First-principles data

[PBE+D2] NbMoSe2S2 (P-6m2), 2 + 2 superlattice (remark: doubtful): density of states within about 0.4 eV of the Fermi level = 0.428 states/eV per atom
[DFT-LDA] CoFeB₂ (Pmn2₁): density of states within about 0.4 eV of the Fermi level = 0.713 states/eV per atom, spin polarisation near the Fermi level = -49.16 %, largest spin moment on one atom = 1.104 μB
[GGA-PBEsol] VHfCN (P4/mmm) (remark: doubtful): density of states within about 0.4 eV of the Fermi level = 0.621 states/eV per atom
[RPBE] Ti2Sn (P63/mmc): density of states within about 0.4 eV of the Fermi level = 0.875 states/eV per atom